DFT results

Q: What does r2SCAN ΔSCF on HSE06 geometries give for a Zr atom (bonded to 6 O at 2.13 to 2.74 Å; 1.7 Å from the defect's centre; 3.8 Å into the orthorhombic Hf0.5Zr0.5O2 from the interface) at an O vacancy (charge -2; 3.0 Å into the orthorhombic Hf0.5Zr0.5O2 from the interface) in a stack of orthorhombic Hf0.5Zr0.5O2(100) on amorphous SiO2 (remark: atoms' shifts narrowly missed their lab check; one small model of the interface; the alloy is an ordered stand-in)?
A: The zirconium 3d binding-energy shift relative to the mean line inside defect-free orthorhombic Hf0.5Zr0.5O2 is -2.21 eV.

Task: estimate the r2SCAN ΔSCF on HSE06 geometries result for a Zr atom (bonded to 7 O at 1.98 to 2.39 Å; 2.9 Å from the defect's centre; 0.9 Å into the amorphous ZrO2 from the interface) at an O vacancy (charge +1; spin moment 1 μB; 2.8 Å into the amorphous ZrO2 from the interface) in a stack of amorphous SiO2 capped with amorphous ZrO2 (remark: atoms' shifts narrowly missed their lab check; one small model of the interface; the mean of any spin-split line; includes a wider rearrangement of the stack; atoms move off their sites).
Answer: E_B(Zr 3d, with defect) − E_B(Zr 3d, same atom without defect) -0.89 eV